Calculated properties

Within r2SCAN, YZn2Ga [P63/mmc] is found to have an interband ε2 averaged over 800–2500 nm of 29.
Y4CTe2S [P2/m] was studied in r2SCAN, where its modulus of elasticity in shear equals 55.0 GPa, its elastic modulus (E) equals 135 GPa, its ν equals 0.23, its volumetric mass density equals 5.71 g/cm³, its bulk modulus B equals 81.7 GPa and its universal anisotropy factor AU equals 0.32.
Within r2SCAN, Hf2ZnAl3 [P63/mmc] is found to have a bulk modulus B0 of 127 GPa.
CeTcPH [P4/nmm] was studied in r2SCAN, where its magnetization M equals 0.2 μB/atom.
HfPd2Zn3 [P4mm] was studied in r2SCAN, where its mean Bader atomic volume of hafnium equals 14.8 Å3, its mean Bader atomic volume of palladium equals 18.5 Å3 and its mean Bader atomic volume of zinc equals 13.4 Å3.
Within r2SCAN, NiRhP [P4/nmm] is found to have a CIELAB lightness L* of 77, a CIELAB a* of -3, a CIELAB b* (+ yellow, − blue) of 6 and a C* value in CIELAB color space of 7.
Within r2SCAN, ScHfCS [P-3m1] is found to have a Sc-site Vzz of 0.68 ×10²¹ V/m², an asymmetry parameter of the electric field gradient at Sc of 0.00, a magnitude of the Sc quadrupole coupling constant of 3.64 MHz, a position of the highest-frequency peak in the scandium NQR spectrum of 0.779 MHz, a Hf-site Vzz of 0.63 ×10²¹ V/m² and an asymmetry parameter of the electric field gradient at Hf of 0.00.
La2Pd9Ag [P4/mmm] was studied in r2SCAN, where its avg. Bader charge (La) equals 1.47 e, its avg. Bader charge (Pd) equals -0.34 e and its avg. Bader charge (Ag) equals 0.15 e.
indium(III) antimonide [P42/mnm] was studied in r2SCAN+rVV10, where its basal-plane hole effective mass equals 0.40 m₀ and its c-axis hole effective mass equals 0.70 m₀. In the lab, InSb (F-43m) shows a hole mass of 0.4 m_e (density-of-states). In the lab, InSb (phase not stated) shows a hole mass of 0.4 m_e (4 K).
Within r2SCAN+rVV10, SrNpBr6 [R-3] is found to have a calculated energy band gap of 1.6 eV.
Ca3PtGa3Si2 [P-62m] was studied in r2SCAN, where its orbital-resolved DOS at EF for Ca 3d (eV⁻¹ per Ca atom) equals 0.21, its orbital-resolved DOS at EF for Pt 5d (eV⁻¹ per Pt atom) equals 0.11, its orbital-resolved DOS at EF for Ga 4s (eV⁻¹ per Ga atom) equals 0.049, its orbital-resolved DOS at EF for Ga 4p (eV⁻¹ per Ga atom) equals 0.27 and its orbital-resolved DOS at EF for Si 3p (eV⁻¹ per Si atom) equals 0.32.
Rb4CePu3S8 [R-3m] was studied in r2SCAN+rVV10, where its energy separation between the spin-up and spin-down valence band maxima equals 2.18 eV and its conduction band edge splitting ΔEc between spin channels equals 0.77 eV.